Calculated properties

Compound & Space group & Method & Result \\
\hline
Ti3O & P-31c & r²SCAN & stiffness coefficient c11 222 GPa; stiffness coefficient c12 174 GPa; stiffness coefficient c13 92.3 GPa; stiffness coefficient c33 337 GPa; stiffness coefficient c44 106 GPa; stiffness coefficient c15 -27.3 GPa \\
CaSeO4 & I41/a & r²SCAN & stiffness coefficient c16 -17.4 GPa \\
MgTeF6 & R-3 & r²SCAN & stiffness coefficient c15 -4.3 GPa \\
YAgMo2O8 & C2/m & r²SCAN & stiffness coefficient c44 15.5 GPa; stiffness coefficient c55 55.9 GPa; stiffness coefficient c66 43.4 GPa; stiffness coefficient c15 12.0 GPa; stiffness coefficient c25 7.6 GPa; stiffness coefficient c35 5.8 GPa \\